Calculated properties

gas-phase dissociation ZnCl(iPr-amd) → ZnCl + iPr-amd, iPr-amd: N,N'-diisopropylacetamidinato by r2SCAN-D4//ωB97X-D3(BJ) (remark: not checked against measurements) -> ΔE_diss(0 K) 3.62 eV
P6_3mc ZnO with a substitutional Si_Zn concentration of 5.9×10²⁰ cm⁻³ (1.39% of Zn sites), periodic charge-neutral doping, pristine r2SCAN lattice constants, SOC not included by LAK on r2SCAN geometries (remark: the same calculation in HSE06 missed its lab check) -> calculated dopant-induced band-gap change ΔEg between host-derived band edges -0.048 eV